Compound & Space group & Case & Method & Remark & Result \\
\hline
BeGeN$_{2}$ (110) & I$\bar{4}$2d, #122 & 8.9 Å thick & DFT (LDA) & - & ionization energy 6.24 eV \\
LaYBi$_{2}$ (11$\bar{2}$0) & R$\bar{3}$m, #166 & 6.8 Å thick & r2SCAN+SOC & - & surface energy 1.02 J/m2 \\
ScPdCuNi$_{3}$ & R3m, #160 & - & DFT-PBEsol & - & volume 12.6 Å³/atom \\
Au$_{5}$SiSb & P4/mmm, #123 & neutral gold-on-silicon antisite, 28-atom supercell, referenced to the pure elements & WC & doubtful: it includes the strain energy of another functional's geometry & formation energy 0.97 eV \\
NaAlSe$_{2}$ (001) & C2/m, #12 & 16.9 Å thick & HISS & - & calculated smallest direct gap 4.094 eV \\
Co2PdNi5 & Pbam & - & DFT-PBEsol & - & lattice constant a 5.008 Å; lattice constant b 9.984 Å; lattice constant c 3.519 Å \\
Cu$_{2}$CdSiS$_{4}$ (100) & I$\bar{4}$2m, #121 & 13.5 Å thick & DFT-r2SCAN & - & ionization energy 5.95 eV \\
RhSn$_{2}$ & - & film with its surfaces parallel to the (101) planes, thickness ≈ 11 Å & HSEsol & - & density of states within about 0.2 eV of the Fermi level 0.449 states/eV per atom \\